Computed values

A surface Ga atom (bonded to 5 O, and to O of the adsorbate; 1.6 Å below the adsorbate-free surface's top heavy atom) beside intact adsorbed HCOOH on clean (010) surface of β-Ga2O3 (coverage 0.73 per nm²) was studied in r²SCAN ΔSCF on r²SCAN+rVV10 geometries (remark: its lab check passed, but had no case like this; the surface is metastable, as it has a lower form; at best metastable, as a reacted form is lower; a bond of the surface opens), where its core-level Ga 2p3/2 binding-energy shift (relative to the substrate's own line) equals 0.06 eV, its initial-state part of the Ga 2p3/2 shift (relative to the substrate's own line) equals -0.03 eV and its final-state (screening) part of the Ga 2p3/2 shift (relative to the substrate's own line) equals 0.09 eV.